LAK gives BaPbGa4O8 in Pm, monoclinic (remark: doubtful: it includes the strain energy of another functional's geometry) an E_f of -2.27 eV/atom.

DFT-LDA predicts that C4N5S3 in P-1, triclinic (uniaxially strained by +1% along [010]) has an electronic DOS in a window of about ±0.4 eV centered on the Fermi energy of 0.186 states/eV per atom.